Calculated properties

DD-PBE0 on HSE06 geometries gives Ni on Si's site in zinc-blende SiGe [F-43m] (an ordered alloy, charge -1, spin 1/2, about Cs symmetry, nucleus: Ni with 4 Ge at 2.29 to 2.35 Å, part of the defect and with the most spin) (remark: transition-metal guests' couplings missed their lab check; not the lowest state that a search found; not HSE06's ground state; much of the isotropic part may be the PAW potential's error; the orbital term is left out, and may be large) an isotropic ⁶¹Ni hyperfine coupling a of 15.7 MHz.